Simulation summary

compound & system & theory & remark & Ga 1s XPS binding energy shift (initial-state approximation) referenced to the mean of all Ga sites in the defect-free film [eV] & Ga 1s binding energy shift in the initial-state approximation, relative to the same atom without the defect [eV] \\
\hline
a-InGaZnO4 & Ga atom (bonded to 5 O; 3.63 Å from the defect) at interstitial H (charge -1; as a hydroxyl; nearest metals Ga at 2.4 Å, In at 2.6 Å, Ga at 2.7 Å, Zn at 2.8 Å and In at 3.3 Å) & DFT-r2SCAN & not checked against measurements; a learned potential made the glass; it may ionize in a larger cell; metals trap two of the electrons, and in HSE06 such forms are almost never as stable as charge +1; without the cell's charged background, about 0.2 eV higher per unit of positive charge; with the core hole its sign may differ & -0.07 & -0.11 \\